Computed values

r2SCAN gives Sc$_{5}$Ni$_{4}$Au intermetallic (space group P4/mmm, #123) a position of the reflectivity dip of 550 nm and a reflectivity at the bottom of the spectral dip of 32 %. r2SCAN gives Sc$_{6}$IrTe$_{2}$ (scandium iridium telluride) (space group P$\bar{6}$2m, #189) a theoretical density of 5.98 g/cm3. r2SCAN predicts that As1 Ge1 P1 Zn1 (space group I2$_{1}$2$_{1}$2$_{1}$, #24) has an E(VB) − E(VB−1) of 0.01 eV. r²SCAN+rVV10 predicts that Tl3CePm2S6 (space group C2/m) has a conduction-band effective mass of 6.00 mₑ.